At the DFT-r2SCAN level, La₂IrTa₃O₁₂ (1 1 0) (P2₁) (remark: may be polar) shows a surface energy of 1.4 J/m².

According to r2SCAN+rVV10, the (201) surface of NaSn6Ge24MoTe32 (Cm) has a surface energy of 0.4 J/m².

At the DFT-r2SCAN level, TlSrPb₃V₃O₁₂ (1̄ 1 1) (P1̄) shows a surface energy of 0.3 J/m².

According to DFT-r2SCAN, the (011) surface of Sc2Ta3Ge4 (Pnma) has a surface energy of 1.9 J/m².